[MACE-MPA-0 (machine-learned potential)] Sr3MgCo2O6 in C2 (remark: not the ground state): speed of sound (shear waves, polycrystal) = 2.536 km/s, θ_D from elastic constants = 338.8 K
[vdW-DF3-opt2] NbScPb2O6 in #148: minimum optical phonon frequency ω_min at the Γ point (imaginary modes negative) = -62.44 cm^-1
[rVV10] GeSe in #63: calculated band gap = 0.0 eV; vs experimental value: GeSe (orthorhombic, Pnma): band gap 1.16 eV
[r2SCAN meta-GGA] Na2Rh in Fm-3m, at 3 GPa (remark: doubtful; without LO-TO splitting): highest optical phonon frequency at Γ = 195 cm^-1
[r2SCAN meta-GGA] Al3GaN4 in #160, (0001) plane strained biaxially by -2%: unit cell dimension a = 3.050 Å, lattice parameter c = 30.73 Å, mass density = 4.158 g/cm3, mean distance to the closest neighbouring atom = 1.878 Å, minimum first-shell distance around Ga = 1.905 Å, largest Ga–ligand distance in the first coordination shell = 1.952 Å
[r2SCAN meta-GGA] Al2CuCo3 in #99, (001) plane strained biaxially by +3%: net spin moment = 0.7 μ_B/atom
[HSE06 hybrid DFT] RhPdBi4 in #10: calculated band gap = 0.0 eV
[r2SCAN+D4] ZnHgSe2 in #33 (remark: doubtful: it includes the strain energy of another functional's geometry): E_form = -0.5 eV/atom
[PBEsol+D3] RbNaZn2P2 in P-3m1: E_form = -0.4 eV/atom
[DFT (PBEsol)] GaNiP in #216, same cell size and shape as NiAlP: minimum optical phonon frequency ω_min at the Γ point (imaginary modes negative) = 236.2 cm^-1
[LAK] CuMg5 in #189: mean atomic volume = 20 Å^3/atom
[PBEsol+SOC] NaICl6 in #148: bulk modulus K = 11 GPa